First-principles data

r2SCAN+rVV10 run on monoclinic Tl3ThBr7 [Cm] finished: formation energy = -1.39 eV per atom
r2SCAN+U run on rhombohedral Ni3TeO6 [R3] finished: thermal expansion at 300 K (a) = 7.0 ppm/K, thermal expansion at 300 K (b) = 7.0 ppm/K, thermal expansion at 300 K (c) = 8.5 ppm/K
HSE06 + spin-orbit coupling run on monoclinic Tl2Au2P2Se6 [C2/m] finished: undoped Seebeck coefficient (900 K) = -492 μV/K
r2SCAN + spin-orbit coupling run on In3AlP4 [P-43m], electrons finished: Seebeck coefficient at 600 K (doping 1e+18 per cm³) = -343 μV/K, Seebeck coefficient at 600 K (doping 1e+19 per cm³) = -166 μV/K, Seebeck coefficient at 600 K (doping 1e+20 per cm³) = -110 μV/K
hybrid DFT (HSE06) run on hexagonal Mg3BN3 [P63/m] finished: electronic permittivity = 4.57, refractive index = 2.14, birefringence = 0.217, reflectance below the gap = 0.131, electronic polarisability = 9.15 Å³ per formula unit
DFT (r2SCAN) run on LaPN2 [C2/c] finished: mean on site force constant (La) = 153 N/m, mean on site force constant (P) = 435 N/m, mean on site force constant (N) = 259 N/m
DFT (r2SCAN) run on tetragonal KNaNdTaO5 [P4/nmm] (remark: 4f levels left out) finished: energy above hull = 0.0 meV/atom, density = 5.71 g/cm³, formation energy with spin-orbit coupling = -2.958 eV/atom
r2SCAN+rVV10 run on rhombohedral CsTmS2 [R-3m], evaluated at temperature T = 600 K finished: median free path (heat carriers) = 13 nm, median speed (heat carriers) = 2.0 km/s, median lifetime (heat carriers) = 5.8 ps